Q: What does MACE-MPA-0 (machine-learned potential) give for Ir_{Rh} in Cu₄RhNb in F4̄3m (1 of 4 replaced)?
A: The energy of substitution is 0.0 eV.

Task: estimate the HSE06 hybrid DFT result for Hg_{Au} in ZnAuGe in F4̄3m (1 of 8 replaced) (remark: doubtful).
Answer: energy of substitution 0.8 eV